Calculated properties

When the reaction Co(tmeda)Cl2* → Co(tmeda)Cl* + Cl* on Si-terminated CoSi2(111) precovered with 6.1 Co per nm² (1.49 nm² cell, tmeda: tetramethylethylenediamine) is calculated with rev-vdW-DF2 (remark: this method missed its lab check on clean surfaces' barriers; an adsorbed state may be short-lived; the saddle has no imaginary mode on a rigid slab), the transition-state energy relative to the adsorbed reactant is 0.02 eV.

When the reaction SiFI* → SiI* + F* on Si-terminated HfSi(210) (axes b < c < a) is calculated with r2SCAN+rVV10//rev-vdW-DF2 (remark: the same calculation in rev-vdW-DF2 missed its lab check), the transition-state energy relative to the adsorbed reactant is 0.46 eV.

When cyclo[CH₂CH₂CH₂CH₂CH₂]* → cyclo[CH₂CH₂CH₂CH₂CH]* + H* on Ir(100) is calculated with rev-vdW-DF2 (remark: this method missed its lab check), the transition-state energy relative to the adsorbed reactant is 0.39 eV and the transition-state energy referenced to the vapour-phase reactant is -0.30 eV.

When the reaction Al(CH3)2ClI* → Al(CH3)2I* + Cl* on Al/Cu-terminated θ-CuAl2(101) is calculated with optB88-vdW//rev-vdW-DF2 (remark: the same calculation in rev-vdW-DF2 missed its lab check), the transition-state energy relative to the adsorbed reactant is 0.29 eV.

When the reaction CH3NHCH2CH2N(CH3)CH3* → CH3N(CH3)CH2CH2NCH3* + H* on Al-terminated Ni2Al3(10-11) is calculated with rev-vdW-DF2 (remark: this method missed its lab check), the transition-state energy relative to the adsorbed reactant is 0.68 eV and the transition-state energy referenced to the vapour-phase reactant is -1.21 eV.

When the reaction Cu(CF3C(O)CC(CF3)O)(hfac)* → Cu(hfac)* + CF3C(O)CC(CF3)O* on Al/Cu-terminated η2-CuAl(001) (axes b < c < a) (hfac: hexafluoroacetylacetonate) is calculated with optB88-vdW//rev-vdW-DF2 (remark: the same calculation in rev-vdW-DF2 missed its lab check; only an estimate, as no saddle converged), the transition-state energy relative to the adsorbed reactant is 0.64 eV.

When MoO₂I* → MoOI* + O* on Mo(111) is calculated with r2SCAN+rVV10//rev-vdW-DF2 (remark: the same calculation in rev-vdW-DF2 missed its lab check; a pose with a barely broken bond is lower), the transition-state energy relative to the adsorbed reactant is 0.76 eV.

When HCHO* → CH₂* + O* on Ru(0001) already carrying 5.9 × 10¹⁴ Cl adatoms/cm² (1.02 nm² cell) is calculated with RPBE//rev-vdW-DF2, the transition-state energy relative to the adsorbed reactant is 1.06 eV, the activation energy of the reverse reaction from the separately adsorbed products is 1.88 eV and the E_TS(covered) − E_TS(clean), both relative to the gas phase is 0.83 eV.